First-principles data

With PET-OMAD-S (machine-learned potential), we obtain for Hg2 Mg1 Se6 Zn3 in Cm a bulk modulus of 54 GPa.
With PBEsol, we obtain for Mg3Pt4Ga in P4/mmm a bulk modulus of 147 GPa.
With PET-OMat-S (machine-learned potential), we obtain for Mn3FePd4 in P4/mmm (remark: not the ground state) a bulk modulus of 119 GPa.
Calculations on Ni1 Ti4 in I4/m with SevenNet-0 (machine-learned potential) yield a bulk modulus of 123 GPa.
With PBEsol, we obtain for Al1 Ba3 Si1 Sn2 in Imm2 (using the Ba₃GaAlSn₂ cell parameters) a bulk modulus of 31 GPa.
Calculations on Ca3SnSe4 in P4/mmm with r2SCAN yield a bulk modulus of 52 GPa.
With r2SCAN, we obtain for Mo1 Pt3 Si5 in P3m1 a bulk modulus of 172 GPa.
Calculations on Cd1 Cu4 Mg1 O6 in Pmm2 with SevenNet-0 (machine-learned potential) yield a bulk modulus of 73 GPa.
Calculations on Pb1 Rh6 Sn1 in C2/m (C2/m ordering) with PET-OMAD-S (machine-learned potential) yield a bulk modulus of 228 GPa.
Calculations on Ir3 Ta1 in R3̄m with PBEsol yield a bulk modulus of 356 GPa.
With PBEsol, we obtain for Al2 C1 Ga1 in P6₃/mmc a bulk modulus of 111 GPa.
With MACE-MPA-0 (machine-learned potential), we obtain for La2 Lu1 O6 Y1 in P3̄m1 a bulk modulus of 111 GPa.
With HSEsol, we obtain for In1 S1 Sc2 in R3̄m a bulk modulus of 88 GPa.
Calculations on GAG garnet (using the Gd₃Ga₅O₁₂ cell parameters) with PBEsol yield a bulk modulus of 131 GPa.
Calculations on WPd3 in Pm-3n with EAM (force field) yield a bulk modulus of 195 GPa.
With PET-OMat-S (machine-learned potential), we obtain for Gd2Ag2In in P4/mbm (on the lattice of Gd2Ni2In) a bulk modulus of 118 GPa.
With HSE06, we obtain for VSi in P213 a bulk modulus of 202 GPa.
With PBEsol, we obtain for CrPd12 in Im-3 (remark: not the ground state) a bulk modulus of 185 GPa.
With MACE-MPA-0 (machine-learned potential), we obtain for Ag3 N1 O3 Se1 in R3c a bulk modulus of 38 GPa.
With r2SCAN, we obtain for Au1 Ta3 in Cmmm (pressurized to 8 GPa) a bulk modulus of 237 GPa.
With PBEsol, we obtain for As3 Fe1 La2 Rh4 in P4̄m2 a bulk modulus of 154 GPa.
Calculations on Cd8 Se1 Te7 in R3m with Stillinger-Weber (force field) yield a bulk modulus of 44 GPa.
Calculations on Li2 Mg1 Pb1 S4 in I4̄2m with PBEsol+D3(BJ) yield a bulk modulus of 41 GPa.
With PET-OMat-S (machine-learned potential), we obtain for VZnHgGa in I4/mmm a bulk modulus of 106 GPa.
Calculations on Hg2 Se5 Zn3 in R3m with Stillinger-Weber (force field) yield a bulk modulus of 61 GPa.
With SevenNet-l3i5 (machine-learned potential), we obtain for CsKTeF6 in P312 a bulk modulus of 19 GPa.
Calculations on Ba1 Bi2 Hf1 O6 in R3 with MACE-MPA-0+D3(BJ) (machine-learned potential) yield a bulk modulus of 105 GPa.
Calculations on Al2 Eu1 Pt1 in R3̄m with r2SCAN yield a bulk modulus of 72 GPa.
Calculations on F6 Ga1 In1 in R3̄ with SevenNet-l3i5 (machine-learned potential) yield a bulk modulus of 28 GPa.
Calculations on Al1 Bi1 Cl6 in R3̄ with PBEsol yield a bulk modulus of 28 GPa.
Calculations on cubic potassium tantalum oxide with HSE06 yield a bulk modulus of 214 GPa. When KTaO3 (Pm-3m) is measured, the bulk modulus is 235 GPa (cubic perovskite, adiabatic).
With PET-MAD-S 1.6 (machine-learned potential), we obtain for Ir3 Nb4 Pt1 in P2/m a bulk modulus of 236 GPa.